First-principles data

When NbSiC2 (P63mc) is calculated with PBEsol (remark: doubtful: it includes the strain energy of another functional's geometry), the E_f is 0.13 eV atom⁻¹.
When Zr2TiPdSi4 (Pm) is calculated with TPSS, the E_f is -0.71 eV atom⁻¹.